Calculated properties

compound; functional; remark; result
H at an interstitial site in low-density amorphous InGaZnO4, ρ = 5.53 g cm⁻³; DD-PBE0; "a learned potential made the glass; not checked against measurements"; standard deviation over sites of the lowest single-hop barrier (charge +1, the proton moves to another O) 0.30 eV
an O vacancy in amorphous Ga-Zn oxide (Ga:Zn = 1:2); DD-PBE0; "a learned potential made the glass; not checked against measurements"; standard deviation over sites of the lowest single-hop barrier (charge +2, the vacancy moves) 0.35 eV
H_i defect in amorphous In-Ga-Zn oxide, cation ratio In:Ga:Zn = 3:1:1; r2SCAN meta-GGA; "a learned potential made the glass; not checked against measurements"; standard deviation over sites of the lowest single-hop barrier (charge +1, the proton moves to another O) 0.23 eV
H interstitial in amorphous In-Ga-O (In:Ga = 2:1); r2SCAN meta-GGA; "a learned potential made the glass; not checked against measurements; in r2SCAN it would probably ionise first at some sites"; standard deviation over sites of the lowest single-hop barrier (charge -1, H moves among the metals) 0.32 eV